Calculated properties

WBa3O6 (I4/m)
functional: r2SCAN+U
atomic volume: 17 A^3/atom

InPbSeI (P21/m)
functional: r2SCAN+rVV10
atomic volume: 33 A^3/atom

Tl3Au5S4 (R-3m)
functional: DFT (r2SCAN)
mass per unit volume: 8.82 g/cm3
energy relative to competing phases: 102 meV/atom
atomisation energy per atom: 3.15 eV per atom

AlMoSi (P3212)
functional: DFT (r2SCAN)
atomic volume: 14 A^3/atom

W13Ti3La8O51 (P3m1), wavelength: 633, thickness: 10
functional: DFT (r2SCAN)
minimum principal-axis plasma energy ħω_p,min: 0.03 eV
intermediate principal plasma energy normalized to the largest: 1
transparency bandwidth above the lowest plasmon energy: 1.85 eV
R(633 nm): 46 %
plasmonic FOM (−Re ε/Im ε) at 633 nm: 1.02
CIELAB lightness: 33

zinc-blende BeS (F-43m)
functional: hybrid DFT (HSE06)
theoretical direct gap E_g^dir: 6.79 eV

Mo4Ta2C3N3 (Amm2)
functional: the Boltzmann equation for a metal (on r2SCAN's electron-phonon coupling, with PBEsol's spin-orbit correction)
electron λ_mfp (300 K, r2SCAN, any SOC correction applied): 31.1 nm
phonon-limited electrical resistivity at 300 K (r2SCAN, including any spin-orbit correction): 11.20 micro-ohm cm
300 K resistivity of 8-nm-wide square nanowires from r2SCAN, corrected for spin-orbit interaction where applicable: 19.1 micro-ohm cm
electron Drude lifetime τ_D at T = 300 K from r2SCAN, with spin–orbit correction if any: 55.0 fs
ρ_max/ρ_min over directions (r2SCAN, SOC-corrected where applicable): 4.04
phonon-limited resistivity at 300 K along the most conductive direction (r2SCAN, with any spin-orbit correction): 7.55 micro-ohm cm

Cu4AgYO8 (I-4), temperature: 900, bands: hse06, carriers: electrons, doping: 19
functional: phonons at Γ and the response to a field (r2SCAN)
static relative permittivity supplied to AMSET: 16.8
effective polar optical phonon energy: 38 meV

CdLi2Si (F-43m)
functional: Meep, on r2SCAN+rVV10 with the gap of HSE06
polarization extinction ratio (PER) of the wire grid at 365 nm: 44.3 dB
wire-grid transmission for the passed polarisation at 365 nm: 62 %

Cu2TiTe3 (C2221)
functional: r2SCAN+rVV10
magnetization M: 0.0 μ_B/atom

Ti2O2N (C2/m), wavelength: 555, thickness: 200
functional: DFT (PBEsol)
red–green coordinate a*: 2
b* value: 1
chroma C*: 2
fraction of incident solar radiation absorbed by a flat surface: 63 %
daylight transmittance at a film thickness of 200 nm: 2 %
width of the photon-energy range with indefinite permittivity: 0.20 eV

ZnSc3C (Pm-3m)
functional: DFT (r2SCAN)
atomic volume: 18 A^3/atom

Bi2Li2O5 (C2/m)
functional: DFT (r2SCAN)
daylight transmittance at a film thickness of 10 nm: 92 %
plasmonic FOM (−Re ε/Im ε) at 633 nm: 0.00
R(633 nm): 37 %
polarization-dependent reflectance difference (633 nm): 77 points
mean imaginary relative permittivity ε″ due to interband transitions in the 800–2500 nm range: 12.0
volume-normalized absorption cross-section of a small spherical particle in water, averaged over λ = 700–1350 nm: 4.2 μm² per μm³

Sc2Si3O9 (P-1)
functional: DFT (r2SCAN)
high-frequency dielectric constant ε_∞: 3.17
minimum optical phonon frequency at q = 0: 55 cm^-1
highest phonon frequency at Γ with the non-analytical term correction: 1226 cm^-1

WC-type MoP
functional: DFT (r2SCAN)
transport spin polarisation P_t (negative for minority spin): 0.00 %
smallest unscreened plasma frequency for any polarisation direction: 5.21 eV
ħω_p (largest principal component): 6.06 eV
ρλ product: 11.4 10⁻¹⁶ Ω m²
minimum ρλ over the transport axes: 9.2 10⁻¹⁶ Ω m²
worst-axis ρλ product: 12.9 10⁻¹⁶ Ω m²

GaCd2F7 (P21/c)
functional: DFT (r2SCAN)
magnetization M: 0.0 μ_B/atom

Zn2SiAs3 (Imm2)
functional: DFT (r2SCAN)
√⟨v_F²⟩: 7.01 10⁵ m/s
ω_p,a: 5.59 eV
plasma frequency along the b axis: 0.91 eV
Drude plasma frequency for E ∥ c: 1.24 eV

SF7B (P212121)
functional: rev-vdW-DF2
heat of formation: -2.2 eV per atom
experiment: SF7B (phase not stated): formation enthalpy = -2025 kJ/mol (298 K)

CaC2-type BaO2
functional: rev-vdW-DF2
magnetization M: 0.0 μ_B/atom

NiZn2Mg6O9 (P-3m1), (10-16) surface plane
functional: DFT (r2SCAN)
γ_surf: 1.0 J/m²

SnCa5Si2O8I4 (P1)
functional: DFT (r2SCAN)
modulus of rigidity: 17 GPa
Young's modulus: 44 GPa

zinc-blende SnSi
functional: r2SCAN+rVV10
mass per unit volume: 4.52 g/cm3
energy relative to competing phases: 148 meV/atom
atomisation energy per atom: 3.97 eV per atom

BaGeSi (P3m1)
functional: DFT (r2SCAN)
clamped-ion permittivity ε_∞ computed with the r2SCAN functional: 11.10

V4TiC (I4/mmm)
functional: DFT (r2SCAN)
atomic volume: 13 A^3/atom